alpha-Al2O3 [No. 167], ruthenium at an interstitial site, charge 0, spin 1, about S6 symmetry, nucleus: Al with 6 O at 1.84 to 1.98 Å, 3.69 Å from the atom with the most spin, mean of 6 alike; hybrid DFT (HSE06) (remark: the ground state is unsure); ²⁷Al nuclear quadrupole coupling constant (NQCC) -5.32 MHz; EFG asymmetry (Vxx − Vyy)/Vzz 0.48; spin-up minus spin-down electron count in the atom's Voronoi cell 0.002 electrons; s-orbital spin population in the atom's PAW sphere 0.001 electrons; p-orbital spin population in the atom's PAW sphere 0.001 electrons; d-projected spin magnetization within the atom's PAW sphere 0.001 electrons
w-AlN, hydrogen-titanium pair (H_i–Ti_Al), charge -1, spin 1/2, about Cs symmetry, nucleus: Al with 4 N at 1.85 to 1.91 Å, 3.25 Å from the atom with the most spin, mean of 2 alike; hybrid DFT (HSE06); ²⁷Al nuclear quadrupole coupling constant (NQCC) -3.40 MHz; EFG asymmetry (Vxx − Vyy)/Vzz 0.61; spin-up minus spin-down electron count in the atom's Voronoi cell 0.003 electrons; p-orbital spin population in the atom's PAW sphere 0.001 electrons